First-principles data

According to HSE06@PBE, the AlAsGaP(010) surface (#26) (6.8 Å thick film) has an electron affinity of 3.7 eV.
According to HSE06@PBE, the tetragonal silicon disulfide(110) surface (12.0 Å thick film) has a computed smallest direct gap of 3.622 eV.
According to DFT-PBE, a (010) thin film of ordered Zr0.5Ti0.5Si (about 14 Å thick, orientation given in the ordered crystal's axes, with tantalum in place of the outermost zirconium) has a work function of 3.5 eV.
At the PBE+D3 level, a neutral S interstitial in Ga4SSe2Te (#156) (periodic cell with 32 atoms) shows a computed widest gap near the Fermi level of 0.467 eV and a computed gap between filled and empty levels of 0.467 eV.
At the DFT (LDA) level, the ordered CdSe0.5Te0.5(11-20) surface (#156) (6.7 Å thick film) shows an electron affinity of 4.0 eV.
At the DFT-PBE level, a (11-20) film of TiN (about 7 Å thick) shows a density of states within about 0.2 eV of the Fermi level of 0.601 states/eV per atom, a spin polarisation near the Fermi level of -7.92 % and a largest spin moment on one atom of 0.222 μB.
According to DFT-r2SCAN, the (0001) surface of LuAl3 (P63/mmc) (9.2 Å film) has a surface energy of 1.4 J/m².
According to DFT (LDA), a neutral vacant Si site (site 1 of 4) in Ni3PtSi4Ti4 (#6) (periodic cell with 24 atoms) has a density of states within about 0.4 eV of the Fermi level of 0.708 states/eV per atom.
According to EAM (force field), CoFe2Pd (#123) has a shear modulus (Hill average) of 39.50 GPa, a Young's modulus (Hill average) of 109.4 GPa, an elastic constant C11 of 224.1 GPa, an elastic constant C12 of 126.7 GPa, an elastic constant C13 of 158.8 GPa and an elastic constant C33 of 153.8 GPa.
At the DFT (LDA) level, S substituting for Se in PdSe2 (Pa-3) (1 in 16) shows a density of states within about 0.4 eV of the Fermi level of 0.566 states/eV per atom.
At the DFT-PBEsol level, N3Ti2Zr (#71) (remark: doubtful: it includes the strain energy of another functional's geometry) shows a formation energy of -2.1 eV per atom.
According to DFT-PBE, a neutral Mo vacancy in molybdenum (periodic cell with 32 atoms) has a density of states within about 0.4 eV of the Fermi level of 0.647 states/eV per atom.